{"formula": "bare NiSi(010), in the setting Pnma, whose b is the shortest axis", "case": "surface Si atom (bonded to 4 Ni and Si, and to In of the adsorbate; level with the adsorbate-free surface's top heavy atom) beside intact adsorbed InCl3, coverage 0.89 per nm²", "xc": "r²SCAN+rVV10", "remark": "the thin slab distorts; the surface is metastable, as it has a lower form; partly dissociated, with a bond stretched by over 18%; at best metastable, as a reacted form is lower", "d_min(Si–Ni) [angstrom]": 2.23, "maximum bond distance r_max(Si–Ni) [angstrom]": 2.40, "length of the Si–Si bond [angstrom]": 2.45, "length of the Si-In bond to the adsorbed species [angstrom]": 2.65}